DFT results

We ran DFT-LDA on fluorite-type barium chloride (at 4 GPa) and found that its harmonic mean of the directional hole effective masses is 0.959 m0.